{"formula": "B1 MgO", "case": "substitutional phosphorus on the magnesium site, N_defect = 1e20 cm^-3, charge state +3, free-carrier scattering omitted", "xc": "PBEsol (partly with r²SCAN force constants) + T-matrix and Boltzmann transport", "remark": "the same calculation in r2SCAN missed its lab check on dopants that give free carriers; the defect's scattering is probably a little low", "κ_lat at 300 K with boundary scattering (L = 20 nm) [W m-1 K-1]": 16.1, "κ_lat at 300 K with boundary scattering (L = 100 nm) [W m-1 K-1]": 25.0, "κ_lat at 300 K with boundary scattering (L = 1000 nm) [W m-1 K-1]": 33.7}
{"formula": "4H-SiC", "case": "substitutional arsenic on the carbon site, 4H phase, 1×10²⁰ cm⁻³ defects on C h sites, charge state +1, without free-carrier scattering", "xc": "HSE06 (partly with r²SCAN force constants) + T-matrix and Boltzmann transport", "remark": "the same calculation in r2SCAN missed its lab check on dopants that give free carriers; the defect's scattering is probably a little low", "300 K lattice thermal conductivity k⊥c [W m-1 K-1]": 202, "c-axis lattice thermal conductivity κL at 300 K [W m-1 K-1]": 179}
{"formula": "diamond-cubic Ge", "case": "lead substitutional, charge-neutral", "xc": "HSE06 (partly with r²SCAN force constants) + T-matrix and Boltzmann transport", "remark": "the same calculation in r2SCAN missed its lab check", "lattice thermal conductivity κL (300 K, 1e17 defects/cm³) [W m-1 K-1]": 66.3, "κph (T = 300 K, n_def = 1 × 10¹⁸ cm⁻³) [W m-1 K-1]": 65.1, "lattice heat conductivity for 1 × 10¹⁹ defects per cubic centimeter at 300 K [W m-1 K-1]": 58.2, "lattice thermal conductivity at 300 K for a defect concentration of 1 × 10²⁰ cm⁻³ [W m-1 K-1]": 39.1, "lattice thermal conductivity at 300 K for a defect concentration of 1 × 10²¹ cm⁻³ [W m-1 K-1]": 16.4}
{"formula": "zinc-blende GeSi", "case": "substitutional iron on the germanium site, ordered structure, charge state -1, 1 unpaired electron, free-carrier scattering neglected", "xc": "PBEsol (partly with r²SCAN force constants) + T-matrix and Boltzmann transport", "remark": "the same calculation in r2SCAN missed its lab check on dopants that give free carriers; leaves out scattering by the defect's spin or reorientation; rough, as its electronic state depends on the k-points; the real, disordered material conducts heat much less well", "lattice thermal conductivity κL (300 K, 1e17 defects/cm³) [W m-1 K-1]": 107, "κph (T = 300 K, n_def = 1 × 10¹⁸ cm⁻³) [W m-1 K-1]": 96.0, "lattice heat conductivity for 1 × 10¹⁹ defects per cubic centimeter at 300 K [W m-1 K-1]": 67.9, "lattice thermal conductivity at 300 K for a defect concentration of 1 × 10²⁰ cm⁻³ [W m-1 K-1]": 31.0, "lattice thermal conductivity at 300 K for a defect concentration of 1 × 10²¹ cm⁻³ [W m-1 K-1]": 9.65}
{"formula": "2H-AlN", "case": "substitutional hydrogen on the nitrogen site, direction-averaged, q = +2, n_def = 1e20 cm⁻³, carrier-phonon scattering not included", "xc": "PBEsol (partly with r²SCAN force constants) + T-matrix and Boltzmann transport", "remark": "the same calculation in r2SCAN missed its lab check on dopants that give free carriers", "LTC at 300 K with the defect modelled solely by its mass difference ΔM [W m-1 K-1]": 294}
{"formula": "AlSb", "sg": "F-43m", "xc": "r²SCAN + Boltzmann transport (3- and 4-phonon and isotope scattering)", "remark": "only informally compared with measurements", "κ_lat at 300 K with boundary scattering (L = 20 nm) [W m-1 K-1]": 6.31, "κ_lat at 300 K with boundary scattering (L = 100 nm) [W m-1 K-1]": 17.9, "κ_lat at 300 K with boundary scattering (L = 1000 nm) [W m-1 K-1]": 42.6}
{"formula": "β-Ga₂O₃", "case": "substitutional platinum on the gallium site, 1×10²⁰ defects per cm³ on octahedral gallium sites, each of charge +1, ignoring scattering by free electrons and holes, mean over crystal directions", "xc": "HSE06 (partly with r²SCAN force constants) + T-matrix and Boltzmann transport", "remark": "the same calculation in r2SCAN missed its lab check on dopants that give free carriers", "LTC at 300 K with the defect modelled solely by its mass difference ΔM [W m-1 K-1]": 13.6}
{"formula": "wurtzite BeO", "sg": "P63mc", "case": "Si on Be's site, neutral, averaged over directions", "xc": "r²SCAN + T-matrix and Boltzmann transport", "remark": "this method missed its lab check", "lattice thermal conductivity κL (300 K, 1e17 defects/cm³) [W m-1 K-1]": 353, "κph (T = 300 K, n_def = 1 × 10¹⁸ cm⁻³) [W m-1 K-1]": 345, "lattice heat conductivity for 1 × 10¹⁹ defects per cubic centimeter at 300 K [W m-1 K-1]": 287, "lattice thermal conductivity at 300 K for a defect concentration of 1 × 10²⁰ cm⁻³ [W m-1 K-1]": 125, "lattice thermal conductivity at 300 K for a defect concentration of 1 × 10²¹ cm⁻³ [W m-1 K-1]": 29.5}
{"formula": "cassiterite (SnO₂)", "case": "substitutional boron on the tin site, charge state -1, off-site B (interstitial–vacancy-like), free-carrier scattering neglected, defect concentration 1×10²⁰ cm⁻³, directionally averaged", "xc": "PBEsol (partly with r²SCAN force constants) + T-matrix and Boltzmann transport", "remark": "the same calculation in r2SCAN missed its lab check on dopants that give free carriers; the defect's scattering is probably a little low", "κ_lat at 300 K with boundary scattering (L = 20 nm) [W m-1 K-1]": 7.89, "κ_lat at 300 K with boundary scattering (L = 100 nm) [W m-1 K-1]": 12.4, "κ_lat at 300 K with boundary scattering (L = 1000 nm) [W m-1 K-1]": 17.8}
{"formula": "zinc-blende AlP", "sg": "F4̄3m", "case": "substitutional arsenic on the phosphorus site, neutral defects at 1e20 cm⁻³", "xc": "HSE06 (partly with r²SCAN force constants) + T-matrix and Boltzmann transport", "remark": "the same calculation in r2SCAN missed its lab check", "κ_lat at 300 K with boundary scattering (L = 20 nm) [W m-1 K-1]": 11.9, "κ_lat at 300 K with boundary scattering (L = 100 nm) [W m-1 K-1]": 25.2, "κ_lat at 300 K with boundary scattering (L = 1000 nm) [W m-1 K-1]": 43.6}
{"formula": "alpha-Al₂O₃", "case": "zinc interstitial defect, direction-averaged, q = +2, n_def = 1e20 cm⁻³, carrier-phonon scattering not included", "xc": "HSE06 (partly with r²SCAN force constants) + T-matrix and Boltzmann transport", "remark": "the same calculation in r2SCAN missed its lab check on dopants that give free carriers; the defect's scattering is probably a little low", "κ_lat at 300 K with boundary scattering (L = 20 nm) [W m-1 K-1]": 10.1, "κ_lat at 300 K with boundary scattering (L = 100 nm) [W m-1 K-1]": 15.7, "κ_lat at 300 K with boundary scattering (L = 1000 nm) [W m-1 K-1]": 23.0}
{"formula": "wurtzite GaN", "case": "substitutional antimony on the gallium site, neutral charge state, isotropic average", "xc": "r²SCAN + T-matrix and Boltzmann transport", "remark": "this method missed its lab check", "lattice thermal conductivity κL (300 K, 1e17 defects/cm³) [W m-1 K-1]": 239, "κph (T = 300 K, n_def = 1 × 10¹⁸ cm⁻³) [W m-1 K-1]": 230, "lattice heat conductivity for 1 × 10¹⁹ defects per cubic centimeter at 300 K [W m-1 K-1]": 183, "lattice thermal conductivity at 300 K for a defect concentration of 1 × 10²⁰ cm⁻³ [W m-1 K-1]": 87.3, "lattice thermal conductivity at 300 K for a defect concentration of 1 × 10²¹ cm⁻³ [W m-1 K-1]": 29.8}
{"formula": "ZnInGaO4", "sg": "R3m", "case": "La on Ga's site, ordered model, neutral, averaged over directions", "xc": "r²SCAN + T-matrix and Boltzmann transport", "remark": "this method missed its lab check; the real, disordered material conducts heat much less well", "lattice thermal conductivity κL (300 K, 1e17 defects/cm³) [W m-1 K-1]": 24.7, "κph (T = 300 K, n_def = 1 × 10¹⁸ cm⁻³) [W m-1 K-1]": 24.5, "lattice heat conductivity for 1 × 10¹⁹ defects per cubic centimeter at 300 K [W m-1 K-1]": 23.2, "lattice thermal conductivity at 300 K for a defect concentration of 1 × 10²⁰ cm⁻³ [W m-1 K-1]": 18.3, "lattice thermal conductivity at 300 K for a defect concentration of 1 × 10²¹ cm⁻³ [W m-1 K-1]": 10.5}
{"formula": "cubic diamond (C)", "case": "cobalt interstitial defect, N_defect = 1e20 cm^-3, charge state -1, free-carrier scattering omitted", "xc": "PBEsol (partly with r²SCAN force constants) + T-matrix and Boltzmann transport", "remark": "the same calculation in r2SCAN missed its lab check on dopants that give free carriers; from a small supercell, whose images affect the defect strongly", "κ_lat at 300 K with boundary scattering (L = 20 nm) [W m-1 K-1]": 56.3, "κ_lat at 300 K with boundary scattering (L = 100 nm) [W m-1 K-1]": 127, "κ_lat at 300 K with boundary scattering (L = 1000 nm) [W m-1 K-1]": 199}
{"formula": "BN", "sg": "F4̄3m", "case": "nickel interstitial defect, charge state +2, 2 unpaired electrons, free-carrier scattering neglected", "xc": "PBEsol (partly with r²SCAN force constants) + T-matrix and Boltzmann transport", "remark": "the same calculation in r2SCAN missed its lab check on dopants that give free carriers; the defect's scattering is probably a little low; leaves out scattering by the defect's spin or reorientation; rough, as a distortion around the defect is nearly unstable", "lattice thermal conductivity κL (300 K, 1e17 defects/cm³) [W m-1 K-1]": 862, "κph (T = 300 K, n_def = 1 × 10¹⁸ cm⁻³) [W m-1 K-1]": 814, "lattice heat conductivity for 1 × 10¹⁹ defects per cubic centimeter at 300 K [W m-1 K-1]": 595, "lattice thermal conductivity at 300 K for a defect concentration of 1 × 10²⁰ cm⁻³ [W m-1 K-1]": 253}
{"formula": "zinc-blende GaSb", "sg": "F-43m", "case": "Zn on Ga's site, charge -1, no free-carrier scattering", "xc": "PBEsol (partly with r²SCAN force constants) + T-matrix and Boltzmann transport", "remark": "the same calculation in r2SCAN missed its lab check on dopants that give free carriers; the defect's scattering is probably a little low; the host's gap nearly or wholly closes in this functional", "lattice thermal conductivity κL (300 K, 1e17 defects/cm³) [W m-1 K-1]": 29.9, "κph (T = 300 K, n_def = 1 × 10¹⁸ cm⁻³) [W m-1 K-1]": 29.9, "lattice heat conductivity for 1 × 10¹⁹ defects per cubic centimeter at 300 K [W m-1 K-1]": 29.6, "lattice thermal conductivity at 300 K for a defect concentration of 1 × 10²⁰ cm⁻³ [W m-1 K-1]": 27.3, "lattice thermal conductivity at 300 K for a defect concentration of 1 × 10²¹ cm⁻³ [W m-1 K-1]": 18.3}